| compound | space group | system | method | remark | result |
|---|---|---|---|---|---|
| CuAu-I ordered In0.5Ga0.5As | - | beryllium on the gallium site (Be_Ga), an ordered alloy, in its lowest form at each charge | r²SCAN | not checked against measurements | minimum eigenvalue of the elastic dipole tensor P(q = -1), electron chemical potential at the VBM (positive for a defect that expands the host) -6.4 eV; P_2 (principal elastic dipole components ordered P_1 ≤ P_2 ≤ P_3, positive = expansive), q = -1, E_F = E_VBM -6.4 eV; P_1 in the -1 charge state for E_F = E_v (elastic dipole principal values ordered P_1 ≥ P_2 ≥ P_3, positive for dilatation of the crystal) -3.8 eV |
| β-Ga2O3 | C2/m | zirconium on the gallium site adjacent to hydrogen at an interstitial site (Zr_Ga–H_i), in its lowest form at each charge | HSE06 | not checked against measurements | lowest principal elastic dipole moment at charge 0 (positive sign: defect expands the lattice) 10.5 eV; intermediate principal elastic dipole component, charge 0 (sign convention: positive = expansive) 14.5 eV; largest principal value of the elastic dipole tensor in charge state 0 (positive for lattice expansion) 15.7 eV |
| zinc-blende GaSb | F-43m | vacancy of Ga, in its lowest form at each charge | DD-r2SCAN | the spin is unsure; not checked against measurements | minimum eigenvalue of the elastic dipole tensor P(q = -1), electron chemical potential at the VBM (positive for a defect that expands the host) -9.7 eV; P_2 (principal elastic dipole components ordered P_1 ≤ P_2 ≤ P_3, positive = expansive), q = -1, E_F = E_VBM -9.7 eV; P_1 in the -1 charge state for E_F = E_v (elastic dipole principal values ordered P_1 ≥ P_2 ≥ P_3, positive for dilatation of the crystal) -2.8 eV |
| AlN | - | scandium on the aluminum site adjacent to the nitrogen vacancy (Sc_Al–V_N), in its lowest form at each charge | r²SCAN | not checked against measurements | lowest principal elastic dipole moment at charge 0 (positive sign: defect expands the lattice) 0.9 eV; intermediate principal elastic dipole component, charge 0 (sign convention: positive = expansive) 6.6 eV; largest principal value of the elastic dipole tensor in charge state 0 (positive for lattice expansion) 11.9 eV |
| ordered Hf0.5Zr0.5O2 | Pc | tantalum on the hafnium site adjacent to the oxygen vacancy (Ta_Hf–V_O), an ordered alloy, in its lowest form at each charge | r²SCAN | the supercell may bias an open shell's anisotropy; not checked against measurements | lowest principal elastic dipole moment at charge 0 (positive sign: defect expands the lattice) -7.4 eV; intermediate principal elastic dipole component, charge 0 (sign convention: positive = expansive) -4.7 eV; largest principal value of the elastic dipole tensor in charge state 0 (positive for lattice expansion) -3.0 eV |
| m-HfO2 | - | sulfur on the oxygen site adjacent to zirconium on the hafnium site (S_O–Zr_Hf), in its lowest form at each charge | r²SCAN | not checked against measurements | minimum eigenvalue of the elastic dipole tensor P(q = +2), electron chemical potential at the VBM (positive for a defect that expands the host) 5.1 eV; P_2 (principal elastic dipole components ordered P_1 ≤ P_2 ≤ P_3, positive = expansive), q = +2, E_F = E_VBM 12.3 eV; P_1 in the +2 charge state for E_F = E_v (elastic dipole principal values ordered P_1 ≥ P_2 ≥ P_3, positive for dilatation of the crystal) 19.4 eV |
| cubic Y2O3 | Ia-3 | silicon on the yttrium site adjacent to the yttrium vacancy (Si_Y–V_Y), in its lowest form at each charge | DD-r2SCAN | not checked against measurements | minimum eigenvalue of the elastic dipole tensor P(q = -2), electron chemical potential at the VBM (positive for a defect that expands the host) -9.2 eV; P_2 (principal elastic dipole components ordered P_1 ≤ P_2 ≤ P_3, positive = expansive), q = -2, E_F = E_VBM -1.5 eV; P_1 in the -2 charge state for E_F = E_v (elastic dipole principal values ordered P_1 ≥ P_2 ≥ P_3, positive for dilatation of the crystal) 0.4 eV |
| sinoite (Si2N2O) | - | phosphorus on the silicon site adjacent to hydrogen at an interstitial site (P_Si–H_i), in its lowest form at each charge | r²SCAN | not checked against measurements | lowest principal elastic dipole moment at charge 0 (positive sign: defect expands the lattice) -5.5 eV; intermediate principal elastic dipole component, charge 0 (sign convention: positive = expansive) -2.0 eV; largest principal value of the elastic dipole tensor in charge state 0 (positive for lattice expansion) 3.5 eV |
| rock-salt TaC | - | beryllium on the tantalum site (Be_Ta) | r²SCAN | not checked against measurements | lowest principal elastic dipole moment (positive sign: defect expands the lattice) -6.9 eV; middle principal value of the elastic dipole tensor P_ij (positive = expands the crystal) -6.9 eV; largest eigenvalue of the defect force-dipole tensor (positive when the defect expands the lattice) -2.7 eV |
| α-Al2O3 | - | carbon on the aluminum site adjacent to silicon on the aluminum site (C_Al–Si_Al), in its lowest form at each charge | r²SCAN | not checked against measurements | minimum eigenvalue of the elastic dipole tensor P(q = +2), electron chemical potential at the VBM (positive for a defect that expands the host) -12.3 eV; P_2 (principal elastic dipole components ordered P_1 ≤ P_2 ≤ P_3, positive = expansive), q = +2, E_F = E_VBM -12.3 eV; P_1 in the +2 charge state for E_F = E_v (elastic dipole principal values ordered P_1 ≥ P_2 ≥ P_3, positive for dilatation of the crystal) 17.3 eV |
| diamond cubic Si | Fd-3m | Pt on Si's site next to S on Si's site, in its lowest form at each charge | DD-r2SCAN | - | minimum eigenvalue of the elastic dipole tensor P(q = +2), electron chemical potential at the VBM (positive for a defect that expands the host) -8.2 eV; P_2 (principal elastic dipole components ordered P_1 ≤ P_2 ≤ P_3, positive = expansive), q = +2, E_F = E_VBM -8.2 eV; P_1 in the +2 charge state for E_F = E_v (elastic dipole principal values ordered P_1 ≥ P_2 ≥ P_3, positive for dilatation of the crystal) 10.1 eV |
| ZnO | - | copper on the zinc site adjacent to sulfur on the oxygen site (Cu_Zn–S_O), in its lowest form at each charge | HSE06 | not checked against measurements | minimum eigenvalue of the elastic dipole tensor P(q = +1), electron chemical potential at the VBM (positive for a defect that expands the host) 9.4 eV; P_2 (principal elastic dipole components ordered P_1 ≤ P_2 ≤ P_3, positive = expansive), q = +1, E_F = E_VBM 10.4 eV; P_1 in the +1 charge state for E_F = E_v (elastic dipole principal values ordered P_1 ≥ P_2 ≥ P_3, positive for dilatation of the crystal) 14.1 eV |
| rutile SnO2 | P42/mnm | Ga on Sn's site next to Sb on Sn's site, in its lowest form at each charge | HSEsol | the pair may not be bound; the supercell may bias an open shell's anisotropy; not checked against measurements | minimum eigenvalue of the elastic dipole tensor P(q = +2), electron chemical potential at the VBM (positive for a defect that expands the host) -12.8 eV; P_2 (principal elastic dipole components ordered P_1 ≤ P_2 ≤ P_3, positive = expansive), q = +2, E_F = E_VBM -8.0 eV; P_1 in the +2 charge state for E_F = E_v (elastic dipole principal values ordered P_1 ≥ P_2 ≥ P_3, positive for dilatation of the crystal) 1.0 eV |
| 4H-SiC | - | magnesium on the silicon site adjacent to hydrogen at an interstitial site (Mg_Si–H_i), in its lowest form at each charge | HSE06 | not checked against measurements | minimum eigenvalue of the elastic dipole tensor P(q = -1), electron chemical potential at the VBM (positive for a defect that expands the host) 10.7 eV; P_2 (principal elastic dipole components ordered P_1 ≤ P_2 ≤ P_3, positive = expansive), q = -1, E_F = E_VBM 15.2 eV; P_1 in the -1 charge state for E_F = E_v (elastic dipole principal values ordered P_1 ≥ P_2 ≥ P_3, positive for dilatation of the crystal) 18.0 eV |
| hafnon (HfSiO4) | - | fluorine on the oxygen site adjacent to lanthanum on the hafnium site (F_O–La_Hf), in its lowest form at each charge | HSE06 | not checked against measurements | lowest principal elastic dipole moment at charge 0 (positive sign: defect expands the lattice) 23.1 eV; intermediate principal elastic dipole component, charge 0 (sign convention: positive = expansive) 25.1 eV; largest principal value of the elastic dipole tensor in charge state 0 (positive for lattice expansion) 28.3 eV |
| β-Si3N4 | - | carbon on the nitrogen site adjacent to carbon on the nitrogen site (C_N–C_N), in its lowest form at each charge | r²SCAN | not checked against measurements | lowest principal elastic dipole moment at charge 0 (positive sign: defect expands the lattice) -9.1 eV; intermediate principal elastic dipole component, charge 0 (sign convention: positive = expansive) 13.7 eV; largest principal value of the elastic dipole tensor in charge state 0 (positive for lattice expansion) 13.7 eV |
| α-quartz SiO2 | - | hafnium on the silicon site adjacent to sodium at an interstitial site (Hf_Si–Na_i), in its lowest form at each charge | r²SCAN | not checked against measurements | minimum eigenvalue of the elastic dipole tensor P(q = +1), electron chemical potential at the VBM (positive for a defect that expands the host) 2.1 eV; P_2 (principal elastic dipole components ordered P_1 ≤ P_2 ≤ P_3, positive = expansive), q = +1, E_F = E_VBM 7.2 eV; P_1 in the +1 charge state for E_F = E_v (elastic dipole principal values ordered P_1 ≥ P_2 ≥ P_3, positive for dilatation of the crystal) 16.0 eV |
| zinc-blende Si0.5Ge0.5 | - | tungsten on the silicon site (W_Si), an ordered alloy, in its lowest form at each charge | DD-r2SCAN | the same atoms are lower as another defect; the spin is unsure; not checked against measurements | minimum eigenvalue of the elastic dipole tensor P(q = -1), electron chemical potential at the VBM (positive for a defect that expands the host) 2.8 eV; P_2 (principal elastic dipole components ordered P_1 ≤ P_2 ≤ P_3, positive = expansive), q = -1, E_F = E_VBM 2.8 eV; P_1 in the -1 charge state for E_F = E_v (elastic dipole principal values ordered P_1 ≥ P_2 ≥ P_3, positive for dilatation of the crystal) 5.1 eV |
| diamond (C) | - | aluminum substitutional adjacent to a sulfur substitutional (Al_C–S_C), in its lowest form at each charge | r²SCAN | - | lowest principal elastic dipole moment at charge 0 (positive sign: defect expands the lattice) 35.2 eV; intermediate principal elastic dipole component, charge 0 (sign convention: positive = expansive) 45.0 eV; largest principal value of the elastic dipole tensor in charge state 0 (positive for lattice expansion) 75.1 eV |
| GaN | - | beryllium on the gallium site adjacent to the nitrogen vacancy (Be_Ga–V_N), in its lowest form at each charge | r²SCAN | not checked against measurements | lowest principal elastic dipole moment at charge 0 (positive sign: defect expands the lattice) -14.2 eV; intermediate principal elastic dipole component, charge 0 (sign convention: positive = expansive) -14.2 eV; largest principal value of the elastic dipole tensor in charge state 0 (positive for lattice expansion) -2.2 eV |
| InP | - | iron on the indium site adjacent to the indium vacancy (Fe_In–V_In), in the lowest form on its migration path | r²SCAN | a rival form or path lies close; this method missed its lab check | minimum eigenvalue of the elastic dipole tensor P(q = -3), electron chemical potential at the VBM (positive for a defect that expands the host) -13.4 eV; P_2 (principal elastic dipole components ordered P_1 ≤ P_2 ≤ P_3, positive = expansive), q = -3, E_F = E_VBM -12.8 eV; P_1 in the -3 charge state for E_F = E_v (elastic dipole principal values ordered P_1 ≥ P_2 ≥ P_3, positive for dilatation of the crystal) -12.6 eV |
| monoclinic ZrO2 | P2_1/c | titanium on the zirconium site adjacent to interstitial oxygen (Ti_Zr–O_i), in its lowest form at each charge | DD-r2SCAN | the supercell may bias an open shell's anisotropy; not checked against measurements | minimum eigenvalue of the elastic dipole tensor P(q = +1), electron chemical potential at the VBM (positive for a defect that expands the host) -9.3 eV; P_2 (principal elastic dipole components ordered P_1 ≤ P_2 ≤ P_3, positive = expansive), q = +1, E_F = E_VBM 4.2 eV; P_1 in the +1 charge state for E_F = E_v (elastic dipole principal values ordered P_1 ≥ P_2 ≥ P_3, positive for dilatation of the crystal) 7.3 eV |
| bixbyite In2O3 | Ia-3 | F on O's site next to Zn on In's site, in its lowest form at each charge | HSE06 | not checked against measurements | lowest principal elastic dipole moment at charge 0 (positive sign: defect expands the lattice) -4.1 eV; intermediate principal elastic dipole component, charge 0 (sign convention: positive = expansive) -1.4 eV; largest principal value of the elastic dipole tensor in charge state 0 (positive for lattice expansion) -1.2 eV |
| zinc-blende GaAs | F-43m | Mg on Ga's site next to a vacancy of As, in its lowest form at each charge | HSE06 | the spin is unsure | minimum eigenvalue of the elastic dipole tensor P(q = -2), electron chemical potential at the VBM (positive for a defect that expands the host) -14.7 eV; P_2 (principal elastic dipole components ordered P_1 ≤ P_2 ≤ P_3, positive = expansive), q = -2, E_F = E_VBM -11.9 eV; P_1 in the -2 charge state for E_F = E_v (elastic dipole principal values ordered P_1 ≥ P_2 ≥ P_3, positive for dilatation of the crystal) 0.1 eV |
| rhombohedral LaAlO3 | R-3c | Mg on Al's site next to N on O's site, in its lowest form at each charge | DD-r2SCAN | rough, as the host's stress is far from linear; not checked against measurements | minimum eigenvalue of the elastic dipole tensor P(q = +4), electron chemical potential at the VBM (positive for a defect that expands the host) 14.6 eV; P_2 (principal elastic dipole components ordered P_1 ≤ P_2 ≤ P_3, positive = expansive), q = +4, E_F = E_VBM 29.7 eV; P_1 in the +4 charge state for E_F = E_v (elastic dipole principal values ordered P_1 ≥ P_2 ≥ P_3, positive for dilatation of the crystal) 41.7 eV |
| hexagonal La2O3 | P-3m1 | Y on La's site next to interstitial H, in its lowest form at each charge | HSE06 | not checked against measurements | minimum eigenvalue of the elastic dipole tensor P(q = +1), electron chemical potential at the VBM (positive for a defect that expands the host) -3.8 eV; P_2 (principal elastic dipole components ordered P_1 ≤ P_2 ≤ P_3, positive = expansive), q = +1, E_F = E_VBM 0.0 eV; P_1 in the +1 charge state for E_F = E_v (elastic dipole principal values ordered P_1 ≥ P_2 ≥ P_3, positive for dilatation of the crystal) 2.3 eV |
| Ta | Im-3m | vanadium (V, which isn't a vacancy) on Ta's site next to a vacancy of Ta, in the lowest form on its migration path | PBEsol | a rival form or path lies close; this method missed its lab check | lowest principal elastic dipole moment (positive sign: defect expands the lattice) -16.1 eV; middle principal value of the elastic dipole tensor P_ij (positive = expands the crystal) -16.1 eV; largest eigenvalue of the defect force-dipole tensor (positive when the defect expands the lattice) -15.6 eV |
| rutile GeO2 | P4_2/mnm | iron on the germanium site (Fe_Ge), in its lowest form at each charge | HSE06 | the supercell may bias an open shell's anisotropy; not checked against measurements | minimum eigenvalue of the elastic dipole tensor P(q = -1), electron chemical potential at the VBM (positive for a defect that expands the host) 4.1 eV; P_2 (principal elastic dipole components ordered P_1 ≤ P_2 ≤ P_3, positive = expansive), q = -1, E_F = E_VBM 9.8 eV; P_1 in the -1 charge state for E_F = E_v (elastic dipole principal values ordered P_1 ≥ P_2 ≥ P_3, positive for dilatation of the crystal) 10.1 eV |
| MgO | - | aluminum on the magnesium site adjacent to the magnesium vacancy (Al_Mg–V_Mg), in its lowest form at each charge | DD-r2SCAN | not checked against measurements | minimum eigenvalue of the elastic dipole tensor P(q = -1), electron chemical potential at the VBM (positive for a defect that expands the host) -4.2 eV; P_2 (principal elastic dipole components ordered P_1 ≤ P_2 ≤ P_3, positive = expansive), q = -1, E_F = E_VBM -1.8 eV; P_1 in the -1 charge state for E_F = E_v (elastic dipole principal values ordered P_1 ≥ P_2 ≥ P_3, positive for dilatation of the crystal) -1.4 eV |
| BN | F-43m | interstitial Si, in the lowest form on its migration path | PBEsol | not checked against measurements | lowest principal elastic dipole moment at charge 0 (positive sign: defect expands the lattice) 25.8 eV; intermediate principal elastic dipole component, charge 0 (sign convention: positive = expansive) 37.9 eV; largest principal value of the elastic dipole tensor in charge state 0 (positive for lattice expansion) 64.4 eV |
| cubic BAs | F-43m | silicon on the boron site adjacent to the boron vacancy (Si_B–V_B), in the lowest form on its migration path | r²SCAN | not checked against measurements | minimum eigenvalue of the elastic dipole tensor P(q = -2), electron chemical potential at the VBM (positive for a defect that expands the host) 8.3 eV; P_2 (principal elastic dipole components ordered P_1 ≤ P_2 ≤ P_3, positive = expansive), q = -2, E_F = E_VBM 10.8 eV; P_1 in the -2 charge state for E_F = E_v (elastic dipole principal values ordered P_1 ≥ P_2 ≥ P_3, positive for dilatation of the crystal) 11.0 eV |